First-principles data

Calculations on the (001) surface of MnP-type PtSi (slab thickness = 5.9 Å) with PET-MAD-S 1.6 (machine-learned potential) yield a surface energy of 1.53 J/m2.
Calculations on the (001) surface of Pt [Fm-3m, no. 225] (slab thickness = 3.9 Å) with GGA-PBE (remark: doubtful: it includes the strain energy of another functional's geometry) yield a surface energy of 1.95 J/m2. In experiments on Pt (Fm-3m), the mean surface energy is 2.28 J/m² (solid at melting point).
With LDA, we obtain for the (110) surface of chalcopyrite CuInSe2 (slab thickness = 8.2 Å) (remark: doubtful: it includes the strain energy of another functional's geometry) a surface energy of 0.53 J/m2.
Calculations on the (11-20) surface of GaVC2 [P63mc, no. 186] (slab thickness = 8.2 Å) with GGA-PBEsol yield a surface energy of 1.90 J/m2.
With EAM (force field), we obtain for the (001) surface of bcc Au (slab thickness = 5.0 Å) a surface energy of 0.69 J/m2. Experimentally, Au (fcc, Fm-3m) has a mean surface energy of 1.4 J/m² (solid surface tension).
With SevenNet-l3i5 (machine-learned potential), we obtain for the (010) surface of PdNiGe2 [Pmc21, no. 26] (slab thickness = 18.0 Å) a surface energy of 1.37 J/m2.
With r²SCAN, we obtain for the (100) surface of HfTiSi2 [Pmn21, no. 31] (slab thickness = 9.2 Å) (remark: doubtful: it includes the strain energy of another functional's geometry) a surface energy of 1.98 J/m2.
With GGA-PBE, we obtain for the (100) surface of Ti4CN [I-4m2, no. 119] (slab thickness = 6.2 Å) (remark: doubtful: it includes the strain energy of another functional's geometry) a surface energy of 1.96 J/m2.
Calculations on the (110) surface of MnIrB4 [Pmm2, no. 25] (slab thickness = 7.3 Å) with GGA-PBE (remark: doubtful) yield a surface energy of 1.99 J/m2.
Calculations on the (11-20) surface of Ga2SiTe [P3m1] (8.3 Å film) with PET-MAD-S 1.6 (machine-learned potential) yield a surface energy of 0.62 J/m2.
Calculations on the (110) surface of half-Heusler LuPtBi (slab thickness = 4.6 Å) with LDA yield a surface energy of 1.23 J/m2.
Calculations on the (010) surface of Cu2InAlO4 [C2/m, no. 12] (slab thickness = 6.0 Å) with LDA yield a surface energy of 1.08 J/m2.